First-principles data

r2SCAN meta-GGA predicts that V3Rh (Pm-3n) has a mean binding energy of nitrogen atoms occupying interstitial voids of 1.35 eV/atom, a volume expansion upon N insertion of 35.0 %, a moles of N atoms taken up per mole of host formula units of 3, a ΔE vs. competing phases (N-filled host) of 373 meV atom⁻¹ and an avg. E_bind of N inserted into the host of 1.35 eV.